| formula | system | method | remark | result |
|---|---|---|---|---|
| the gas-phase abstraction Ru(cod)(CO)3 + Cl → Ru(cyclo[CH2CH2CHCHCH2CHCHCH])(CO)3 + HCl | cod: 1,5-cyclooctadiene | PW6B95-D3(BJ)//ωB97X-D3(BJ) | the same calculation in ωB97M-V missed its lab check on activation energies | enthalpic barrier at 298 K from infinitely separated reactants along the doublet reaction path -69.3 kJ mol⁻¹ |
| the gas-phase ligand exchange GeCl4 + BBr3 → GeBrCl3 + BBr2Cl | - | PBE0-D3(BJ)//ωB97X-D3(BJ) | not checked against measurements | ΔH‡(298 K) relative to separated reactants on the singlet surface 91.1 kJ mol⁻¹ |
| gas-phase protolysis Sc(Me-amd)3 + CH3OH → Sc(Me-amd)2(CH3O) + HMe-amd | HMe-amd: N,N'-dimethylacetamidine, Me-amd: N,N'-dimethylacetamidinate | PW6B95-D3(BJ)//ωB97X-D3(BJ) | the same calculation in ωB97M-V missed its lab check on activation energies; the saddle lies below the separated products | ΔH‡(298 K) relative to separated reactants on the singlet surface -46.5 kJ mol⁻¹ |
| homogeneous gas-phase protolytic reaction between MoHCl3 and H2 producing MoH2Cl2 and HCl | - | CCSD(T)//ωB97X-D3(BJ) | the same calculation in ωB97M-V missed its lab check on activation energies; the saddle lies below the separated products; its basis overbinds saddles with such heavy atoms, so the barrier is probably too low | activation enthalpy at 298 K relative to the separated reactants on the triplet surface 130.7 kJ mol⁻¹ |
| homogeneous gas-phase protolytic reaction between W(OH)2Cl4 and H2O producing W(OH)3Cl3 and HCl | - | CCSD(T)//ωB97X-D3(BJ) | the same calculation in ωB97M-V missed its lab check on activation energies; its basis overbinds saddles with such heavy atoms, so the barrier is probably too low | ΔH‡(298 K) relative to separated reactants on the singlet surface 62.8 kJ mol⁻¹ |
| the gas-phase silylation Ta(N(CH3)2)5 + Si2H6 → Ta(N(CH3)2)4(SiH3) + SiH3N(CH3)2 | - | ωB97M-V//ωB97X-D3(BJ) | not checked against measurements | ΔH‡(298 K) relative to separated reactants on the singlet surface 91.9 kJ mol⁻¹ |
| gas-phase abstraction Ni(Me-amd)2 + H → Ni(CH3NC(CH3)NCH2)(Me-amd) + H2 | Me-amd: N,N'-dimethylacetamidinate | r2SCAN-D4//ωB97X-D3(BJ) | the same calculation in ωB97M-V missed its lab check on activation energies; spin-contaminated | enthalpic barrier at 298 K from infinitely separated reactants along the doublet reaction path -58.1 kJ mol⁻¹ |
| gas-phase reaction of platinum acetylacetonate, Pt(acac)2, with atomic oxygen to form Pt(CH3C(O)CHC(CH2)O)(acac) and OH | acac: acetylacetonate | PBE0-D3(BJ)//ωB97X-D3(BJ) | the same calculation in ωB97M-V missed its lab check on activation energies | activation enthalpy at 298 K relative to the separated reactants on the triplet surface -3.0 kJ mol⁻¹ |